We ran TASK on V_Ga near the Si3N4/Al0.25Ga0.75N interface on the polar faces of Al0.25Ga0.75N (3.9 Å into the Al0.25Ga0.75N from interface 2, the N face, (000-1), of Al0.25Ga0.75N against Si3N4, at a site bonded to 4 N) (remark: one site in one model; the same calculation in HSE06 missed its lab check) and found that its energy of the +1/0 transition level relative to the valence-band edge of Al0.25Ga0.75N is 0.56 eV.

We ran TASK on V_O near the SiO2/Al0.25Ga0.75N interface on the polar faces of Al0.25Ga0.75N (1.4 Å into the amorphous SiO2 from interface 1, the metal face, (0001), of Al0.25Ga0.75N against SiO2, at a site bonded to 1 Ga + 2 Si) (remark: one site in one model; includes a wider rearrangement of the stack; not converged with the cell's size; the same calculation in HSE06 missed its lab check) and found that its energy of the +2/0 transition level relative to the valence-band edge of Al0.25Ga0.75N is 2.41 eV and its energy of the 0/-2 transition level relative to the valence-band edge of Al0.25Ga0.75N is 2.88 eV.